Calculations on a C atom (in C5MoO5; bonded to O and Mo, and to Mo of the surface) of reacted Mo(CO)6 (split into C5MoO5 (on Mo and O) and CO (on Mo)) on Mo(110), with half a layer of O in threefold hollows (2×1) (coverage 0.89 per nm²) with r2SCAN ΔSCF on r2SCAN+rVV10 geometries (remark: not checked against measurements; other products may be lower) yield a C 1s core-level shift (work function of the adsorbate-free surface added) with respect to C bound to O and Mo in gaseous molybdenum hexacarbonyl of -2.67 eV, an initial-state part of the C 1s shift (relative to C bonded to O and Mo in gaseous hexacarbonylmolybdenum, after adding the adsorbate-free surface's work function) of 0.37 eV and a final-state (screening) part of the C 1s shift (relative to C bonded to O and Mo in gaseous hexacarbonylmolybdenum, after adding the adsorbate-free surface's work function) of -3.04 eV.